Compound  Symmetry  Functional  Result  measured
Cs2HgPt  Cmcm, orthorhombic  r2SCAN meta-GGA  mass per unit volume 6.85 g/cm^3; energy relative to the most stable decomposition products 91 meV atom⁻¹; cohesive energy (E_coh) 2.04 eV/atom; electronic DOS g(E_F) 0.16 per eV per atom  -
AlCs2CuF6  R-3m, rhombohedral  r2SCAN meta-GGA  mass per unit volume 4.91 g/cm^3; cohesive energy (E_coh) 4.42 eV/atom  -
CsBa2F5  Imm2  r2SCAN meta-GGA  mass per unit volume 4.33 g/cm^3; energy relative to the most stable decomposition products 57 meV atom⁻¹; cohesive energy (E_coh) 4.94 eV/atom  -
Ir2LaSi2  I4/mmm, tetragonal  r2SCAN meta-GGA  mass per unit volume 10.62 g/cm^3; energy relative to the most stable decomposition products 175 meV atom⁻¹; cohesive energy (E_coh) 6.45 eV/atom; electronic DOS g(E_F) 0.58 per eV per atom  -
Fe5GeTe2  I4/mmm, tetragonal  r²SCAN+rVV10  mass per unit volume 7.36 g/cm^3; energy relative to the most stable decomposition products 59 meV atom⁻¹; cohesive energy (E_coh) 4.25 eV/atom; electronic DOS g(E_F) 0.65 per eV per atom  -
Ag2KS4V  I-42m, tetragonal  r²SCAN+rVV10  mass per unit volume 3.95 g/cm^3; energy relative to the most stable decomposition products 19 meV atom⁻¹; cohesive energy (E_coh) 3.83 eV/atom  -
F6MnOs  R-3, rhombohedral  r²SCAN+U  mass per unit volume 5.52 g/cm^3  -
HfMnO6Ta2  Imm2, orthorhombic  r²SCAN+U  mass per unit volume 9.59 g/cm^3; energy relative to the most stable decomposition products 28 meV atom⁻¹  -
CoO4V2  I4_1/amd, tetragonal  r²SCAN+U  mass per unit volume 4.99 g/cm^3; energy relative to the most stable decomposition products -51 meV atom⁻¹  CoO4V2 (Fd-3m): density 4950 kg/m³
As2K2Pt  Cmcm, orthorhombic  DFT (PBE)  mass per unit volume 4.92 g/cm^3; cohesive energy (E_coh) 3.00 eV/atom; electronic DOS g(E_F) 0.83 per eV per atom  -
TiTc2O6  P21/c  r2SCAN meta-GGA  mass per unit volume 5.78 g/cm^3; energy relative to the most stable decomposition products 4 meV atom⁻¹; cohesive energy (E_coh) 6.02 eV/atom  -
Ta4WSi3  I4/mcm  r2SCAN meta-GGA  mass per unit volume 13.33 g/cm^3; cohesive energy (E_coh) 7.29 eV/atom; electronic DOS g(E_F) 0.60 per eV per atom  -
Ca4FeO5  C2/m, monoclinic  r²SCAN+U  mass per unit volume 3.79 g/cm^3; energy relative to the most stable decomposition products 38 meV atom⁻¹  -
TaReN  P4/nmm  r2SCAN meta-GGA  mass per unit volume 17.48 g/cm^3; cohesive energy (E_coh) 7.54 eV/atom; electronic DOS g(E_F) 0.386 per eV per atom  -
FeRuSi  P3m1, trigonal  r²SCAN+rVV10  mass per unit volume 8.57 g/cm^3; energy relative to the most stable decomposition products 17 meV atom⁻¹; cohesive energy (E_coh) 5.92 eV/atom; electronic DOS g(E_F) 0.20 per eV per atom  -
AlGaGeTi  I-4m2, tetragonal  r2SCAN meta-GGA  mass per unit volume 5.86 g/cm^3; energy relative to the most stable decomposition products 42 meV atom⁻¹; cohesive energy (E_coh) 4.12 eV/atom; electronic DOS g(E_F) 0.25 per eV per atom  -